Computed values

P₄O₉ (tetraphosphorus nonaoxide) [R3̄c]
functional: hybrid DFT (HSE06)
calculated bandgap: 6.9 eV